Co5Pd2 (space group C2/m) by r²SCAN → magnetic moment 1.42 μB/atom
Co4Cu5 (space group I4/mmm) by r²SCAN → magnetic moment 0.83 μB/atom